Within r2SCAN, La3CO2 (space group Fddd) is found to have a wavelength of the dip in reflectivity of 420 nm and a dip reflectivity R_dip of 14 %.